Simulation summary

amorphous SiO2 surface bearing 4.1 OH groups per nm², reaction O-H* + MoO2Cl2 → O-MoO2Cl* + HCl at a full inhibitor layer of phenylphosphonic acid (bound by PhPO3H2 + OH* → PC6H6O3* + H2O; 3.4 per nm²), 1.45 nm² supercell by r2SCAN+rVV10 (remark: a surface atom is drawn up, over an unknown barrier; an unconfirmed saddle; one patch of a glass that a learned potential made; the slab has a lower form) -> d(H–Cl) of the reacting pair at the TS 1.83 angstrom, d(Mo–O) of the reacting pair at the TS 2.17 angstrom, d(O–H) of the reacting pair at the TS 1.05 angstrom, d(Mo–Cl) of the reacting pair at the TS 3.31 angstrom